Task: estimate the PBE0-D3(BJ) result for gaseous ZrEt(NMe2)3.
Answer: r(Zr-C) between the central atom and the ligand 2.265 Å, r(Zr-N) between the central atom and the ligand 2.036 Å, IAO charge on the central Zr 1.35 e and net Bader charge on the Zr center 2.32 e

Task: estimate the ωB97X-D3(BJ) result for gaseous Zr(vinyl)(OMe)3 (name: trimethoxo(vinyl)zirconium).
Answer: Zr–C interatomic distance (central atom to ligand) 2.238 Å, Zr–O interatomic distance (central atom to ligand) 1.926 Å, smallest C–Zr–O bond angle 105 deg, maximum bond angle θ(C-Zr-O) 107 deg, θ_min(O–Zr–O) 112 deg and widest O–Zr–O angle 113 deg

Task: estimate the PBE0-D3(BJ) result for gaseous Zr(iBu)(NMe2)3.
Answer: r(Zr-C) between the central atom and the ligand 2.270 Å, r(Zr-N) between the central atom and the ligand 2.037 Å, IAO charge on the central Zr 1.35 e and net Bader charge on the Zr center 2.32 e

Q: What does ωB97X-D3(BJ) give for gaseous ZrMeCl2⁻ (singlet, anion of: dichloro(methyl)zirconium) (remark: a ground state's spin is unsure)?
A: The internuclear separation R(Zr–C) is 2.241 Å, the Zr–Cl interatomic distance (central atom to ligand) is 2.417 Å, the smallest C–Zr–Cl bond angle is 110 deg, the maximum bond angle θ(C-Zr-Cl) is 117 deg and the Cl–Zr–Cl angle is 132 deg.

Q: What does PBE0-D3(BJ) give for gaseous Zr(CF3)(NMe2)3?
A: The r(Zr-C) between the central atom and the ligand is 2.346 Å, the r(Zr-N) between the central atom and the ligand is 2.021 Å, the IAO charge on the central Zr is 1.29 e and the net Bader charge on the Zr center is 2.32 e.

Task: estimate the PBE0-D3(BJ) result for gaseous ZrMe4.
Answer: r(Zr-C) between the central atom and the ligand 2.215 Å, IAO charge on the central Zr 1.52 e and net Bader charge on the Zr center 2.23 e

Task: estimate the ωB97X-D3(BJ) result for gaseous Zr(CF3)(OMe)3⁻ (doublet, anion of: trimethoxo(trifluoromethyl)zirconium).
Answer: Zr–C interatomic distance (central atom to ligand) 2.400 Å, Zr–O interatomic distance (central atom to ligand) 1.991 Å, smallest C–Zr–O bond angle 85 deg, maximum bond angle θ(C-Zr-O) 141 deg, θ_min(O–Zr–O) 105 deg and widest O–Zr–O angle 144 deg

Q: What does PBE0-D3(BJ) give for gaseous Zr(CH2Ph)Cl3?
A: The r(Zr-C) between the central atom and the ligand is 2.240 Å, the shortest centre–ligand Zr–Cl bond length is 2.334 Å, the r_max(Zr–Cl), central atom to ligand is 2.362 Å, the IAO charge on the central Zr is 1.29 e and the net Bader charge on the Zr center is 2.29 e.